First-principles data

delafossite LaCuO2 (R-3m) by derived from HSE06, and from the study of self-trapping (r²SCAN, with the carrier's self-interaction removed), with any spin-orbit correction -> calculated band gap, with any spin-orbit shift, less the depth of the self-trapped hole's level 2.82 eV